Calculated properties

| Compound | Symmetry | System | measured | Functional | Remark | Mean electron mass [m_e] |
|---|---|---|---|---|---|---|
| bismuth iodide | P-3, #147 | +1.2% biaxial strain in the (0001) plane | - | LDA | - | 0.51 |
| ordered Ga1.5Al0.5O3 | R3, #146 | -0.8% biaxial strain in the (0001) plane | - | r²SCAN+D4 | - | 0.31 |
| cubic barium titanium oxide | - | -1.5% biaxial strain in the (001) plane | unstrained BaTiO3 (phase not stated): electron mass = 10 m_e (smallest effective mass, slightly oxygen-deficient) | optB86b-vdW | - | 0.56 |
| Ca1 Hf2 O6 Pb1 | Amm2, #38 | - | - | PBEsol | - | 0.75 |
| Al2 La1 Lu1 O6 | P4/mmm, #123 | at 5 GPa | - | r2SCAN | - | 0.50 |
| Hg2 Mg1 S3 | P3m1, #156 | - | - | PBEsol | doubtful: the gap is so narrow that the bands may be inverted | 0.04 |
| hafnium orthosilicate | Pmma, #51 | - | - | r2SCAN | - | 0.74 |
| zirconium orthosilicate | P-6m2, #187 | - | - | PBE | - | 0.67 |
| platinum ditelluride | - | isolated sheet, +1.5% uniaxial strain along a shortest lattice vector | - | r2SCAN | doubtful | 0.39 |
| Na2 Te4 Zn3 | P-43m, #215 | -0.5% biaxial strain in the (111) plane | - | LDA | - | 0.09 |
| Ba1 Be1 Se2 | P3m1, #156 | - | - | PBEsol | - | 0.22 |
| Ga4TeSe3 | P3m1 | +0.75% uniaxial strain along [1-100] | - | PBE+D4 | - | 0.08 |
| Al1 Co1 Na2 O4 | C2/m, #12 | - | - | PBEsol | doubtful | 1.70 |
| Ga2 In1 O6 Sc1 | R3, #146 | - | - | r2SCAN | - | 0.31 |
| HfZrGe2O8 | I-4 | - | - | PBEsol | - | 0.79 |
| cubic lead hafnate | Pm-3m, #221 | - | - | LAK | - | 0.30 |